At the r2SCAN level, VPd3 (space group Pm-3m) shows a one-dimensional r.m.s. amplitude of vibration of vanadium atoms at 0 K of 0.045 angstrom and a one-dimensional r.m.s. amplitude of vibration of palladium atoms at 0 K of 0.036 angstrom.

According to r2SCAN+rVV10, MgTe (space group R-3m, no. 166) has a one-dimensional r.m.s. amplitude of vibration of magnesium atoms at 0 K of 0.063 angstrom and a one-dimensional r.m.s. amplitude of vibration of tellurium atoms at 0 K of 0.045 angstrom.